Calculated properties

At the DFT-PBEsol level, V2OH2F2 in C2/c (strained +3.6% in shear between [010] and [001]) shows a magnetic moment of 0.57 μ_B/atom. At the mTASK level, Ag2InAsS4 in I-4 shows an electron effective mass m* of 0.67 mₑ. At the DFT-PBEsol level, ordered RuIn0.2Al0.8 in P4/mmm shows a ΔHf of -0.47 eV per atom. According to PET-OMAD-S+D3(BJ) (machine-learned potential), La2SiBr2 in P-3m1 has a wavenumber of the lowest-lying optical phonon at the Brillouin zone centre (negative if imaginary) of 63.86 cm^-1. According to PET-OMat-S (machine-learned potential), CoPt5Si3 in I-4m2 has a wavenumber of the lowest-lying optical phonon at the Brillouin zone centre (negative if imaginary) of 69.05 cm^-1. According to PBEsol+U+SOC, C4H12CuN2O4 in P21/c (external pressure of 0.5 GPa) has a magnetic moment of 0.04 μ_B/atom. At the DFT-r2SCAN level, In4Co in Ibam (at the lattice parameters of Mg4Co) shows a calculated band gap of 0.00 eV. According to HSE06+BSE, Al2Ti2O7 in C2/c (uniaxially strained by +1.5% along [001]) has an exciton binding energy (lowest direct state) of 1.494 eV, a lowest bright exciton energy of 3.958 eV and a BSE refractive index at 589 nm of 2.016. At the WC level, triclinic CuWO4 in P-1 (+1.2% biaxial strain in the (001) plane) shows an average DOS within approximately ±0.4 eV of the Fermi level of 0.396 states/eV per atom. At the mBEEF level, Ti4InAs3 in P63/mmc (+3% biaxial strain in the (11-20) plane) shows an average DOS within approximately ±0.4 eV of the Fermi level of 0.675 states/eV per atom. At the DFT-PBEsol level, PbHg3S2Se2 in Fmm2 (remark: without LO-TO splitting) shows a highest-frequency Γ mode without LO–TO splitting of 255 cm^-1. According to BEEF-vdW, Fe3Ge in Fm-3m has a M_orb for the most magnetic atomic species of 0.033 μ_B.